Simulation summary

Fr3Mn2Cl7 (space group I4/mmm) by r2SCAN+U+rVV10 -> mean electron effective mass 0.44 m_e
Sr2Ni3Sb4 (space group P-4m2) by r2SCAN -> states at Fermi level with spin-orbit coupling 0.47 per eV per atom
VFePt3 (space group C2/c) by r2SCAN -> plasma frequency 3.63 eV, rms Fermi velocity 3.11 ×10⁵ m/s, resistivity times mean free path 13.7 ×10⁻¹⁶ Ω m², lowest plasma frequency 3.31 eV, highest plasma frequency 4.14 eV, resistivity times mean free path along best axis 11.4 ×10⁻¹⁶ Ω m²
Sr2Pt2Sn (space group Immm) by r2SCAN -> calculated band gap with spin-orbit coupling 0.00 eV
TiCoCuZn (space group F-43m) by r2SCAN -> electrons per atom (filled shells, Zn 3d) 9.9, band centre from the Fermi level (filled shells, Zn 3d) -7.31 eV
Ni2AuSn (space group Pmmn) by r2SCAN -> states at Fermi level with spin-orbit coupling 0.51 per eV per atom
CrMn4Rh10Ga5 (space group R-3m) by r2SCAN -> electrons per atom (filled shells, Ga 4s) 1.2, band centre from the Fermi level (filled shells, Ga 4s) -7.39 eV, electrons per atom (filled shells, Ga 4p) 2.3, band centre from the Fermi level (filled shells, Ga 4p) -3.97 eV
ordered Cs0.8Rb0.2Br (space group Immm) by r2SCAN+rVV10 -> bulk over shear modulus 2.40, longitudinal sound speed 2.43 km/s, transverse sound speed 1.26 km/s, mean sound speed 1.41 km/s, Debye temperature 117 K, minimum lattice thermal conductivity 0.22 W/(m K)
BaSrCu3CmO7 (space group Pmm2) by r2SCAN -> formation energy -2.00 eV/atom
V6Mo3Ru (space group P2_1/m) by r2SCAN -> mean Bader basin volume (V) 11.0 Å³, mean Bader basin volume (Mo) 17.9 Å³, mean Bader basin volume (Ru) 19.1 Å³
ordered Mg0.5Hg0.5S (space group Cm) by r2SCAN shifted to the HSE06 gap -> refractive index at long wavelengths 2.47, electronic permittivity 6.09, refractive index at 589 nm 2.65, birefringence at long wavelengths 0.640, birefringence at 589 nm 0.815, onset of direct absorption at 1 per μm 2.60 eV
TlIO2Cl2 (space group Cmcm) by r2SCAN+rVV10 -> hole mass (along a) 0.21 m_e, hole mass (along b) 1.5 m_e, hole mass (along c) 3.7 m_e